Calculated properties

- beta-Ag2Se, substitutional sulfur on the selenium site, 1 in 8: BLYP+D3 (remark: doubtful: it includes the strain energy of another functional's geometry) substitution energy -0.08 eV
- PdSi, slab cut parallel to the (100) plane, about 11 Å thick, with Ge for the outermost Si: r²SCAN WF 4.80 eV
- Sn2SO3 (R-3m, no. 166), neutral tin self-interstitial, 24-atom cell: PBEsol (remark: doubtful) computed largest spacing between adjacent energy levels near the Fermi level 0.503 eV
- GeSi3C3Sn (P3m1, no. 156): LAK N(E) within ~0.4 eV of E_F 0.086 states/eV per atom